Calculated properties

formula	case	method	remark	result
Tl(0001) on a Sr-terminated SrSnO₃(010) substrate	-	r²SCAN+rVV10	-	interface spacing 2.93 angstrom
hexagonal TaB₂(101̄2) contact to cubic MgSe₂(100)	-	r²SCAN+rVV10 with HSE06 band edges	this method failed a lab check: a barrier's change between two metals on one substrate	electron barrier height 1.11 eV; hole barrier height 1.56 eV
cubic LaS(100) deposited on orthorhombic Sb₂S₃(100)	-	r²SCAN+rVV10	this method failed a lab check: work of separation	separation work 1.48 J/m^2
hexagonal BN(0001) deposited on cubic ZnTe(110)	-	r²SCAN+rVV10	-	separation work 0.22 J/m^2; minimum atom–atom distance between film and substrate 3.63 angstrom; interfacial dipole energy -0.16 eV
Fm-3m Xe(100) on P-4m2 HgCdTe2(001) [zincblende (100)]	-	r²SCAN+rVV10	-	separation work 0.13 J/m^2; minimum atom–atom distance between film and substrate 4.09 angstrom; interfacial dipole energy -0.10 eV
Cr(110) on Sr-ended SrZrO3(101) (orthorhombic perovskite structure)	-	r²SCAN+rVV10 with HSE06 band edges	-	electron barrier height 1.23 eV
vertical ZrSe₂/SnS₂ heterostructure of monolayers	-	r²SCAN+rVV10	-	binding energy Eb 12.96 meV/Å^2; interlayer separation 3.39 angstrom; interface dipole potential step 0.042 eV
amorphous PrScO3 on GaN	-	r²SCAN with hybrid band edges	a learned potential made the glass; 4f levels left out	valence band discontinuity (hole barrier) 0.665 eV
Ir(001) on B-ended MgB2(0001) (aluminium diboride structure)	-	r²SCAN+rVV10	this method failed its lab check	ideal work of separation (W_sep) 5.76 J/m^2; work of adhesion (lesser of the work of separation and twice the metal surface energy) 5.76 J/m^2; Young contact angle θY 52 °
TaFeTe₃ in bilayer form	-	r²SCAN+rVV10	-	normal stiffness 51.4 GPa/nm; shear stiffness 20.9 GPa/nm; vdW gap between facing atomic planes 2.653 angstrom
Zr on 6H-SiC(000-1)	-	r2SCAN	-	interface energy per unit area -1.76 J/m^2
La₃In contact to Ga₂AsSb(001)	-	r2SCAN	-	interface energy per unit area -2.11 J/m^2
V₂AlC contact to GaP(110)	-	r²SCAN with HSE06 band edges	this method failed its lab check	electron barrier height 0.99 eV; hole barrier height 1.24 eV
vertical Mo₀.₂₅W₀.₇₅Te₂/MoS₂ heterostructure of monolayers	-	HSE06 with r²SCAN's spin-orbit shift	-	calculated band gap Eg of MoS₂ 2.074 eV; calculated band gap Eg of Mo₀.₂₅W₀.₇₅Te₂ 1.223 eV
P in place of Si at the interface of Pt2Si(001) on Si(001)	0.84×10¹⁴ per cm²	r2SCAN	the contact is strongly strained; an idealized interface; this method failed its lab check	ΔE_seg (bulk Si → interface) -0.27 eV; energy of segregation to the interface from within Pt₂Si -1.12 eV
crystalline Hf3ZrC4 on amorphous HfO2 with 4.5 O/nm² between them	-	r²SCAN with HSE06 band edges	a learned potential made the glass; doubtful	hole barrier height 4.561 eV
Ni(001) on a TaN-terminated ε-TaN-structured TaN(112̄1) substrate	-	r²SCAN+rVV10	-	ideal work of separation (W_sep) 3.57 J/m^2; work of adhesion (lesser of the work of separation and twice the metal surface energy) 3.57 J/m^2; Young contact angle θY 77 °; interface spacing 1.82 angstrom
trigonal PtTe₂(0001) contact to TiO₂(101) [I4₁/amd]	-	r²SCAN+rVV10 with HSE06 band edges	this method failed a lab check: a barrier's change between two metals on one substrate	electron barrier height 0.24 eV; hole barrier height 3.35 eV
TiNiGa contact to Ge(100)	-	r²SCAN with HSE06 band edges	this method failed its lab check	electron barrier height 0.56 eV; hole barrier height 0.09 eV
Ti(0001) on a corundum-structured In₂O₃(011̄2) substrate	-	r²SCAN+rVV10 with HSE06 band edges	the interface didn't stay intact	electron barrier height -1.12 eV
Sn(100) on a Sr-terminated SrHfO₃(101) substrate	-	r²SCAN+rVV10	this method failed a lab check: a work of adhesion's change between two substrates	ideal work of separation (W_sep) 0.81 J/m^2; work of adhesion (lesser of the work of separation and twice the metal surface energy) 0.81 J/m^2; Young contact angle θY 68 °
1L GaSe contacted by Sn(100)	-	r²SCAN+rVV10	-	unrelaxed W_sep 0.310 J/m^2; interface distance d 3.488 angstrom; contact work function 4.209 eV; change in vacuum level upon adsorption of the 2D material 0.011 eV
ZrMo₂ contact to GaN(0001)	-	r2SCAN	-	interface energy per unit area -1.33 J/m^2
amorphous Al₂O₃ with a NbSc metal gate	-	r2SCAN	a learned potential made the glass; this method failed a lab check: effective work function on HfO₂	EWF 3.464 eV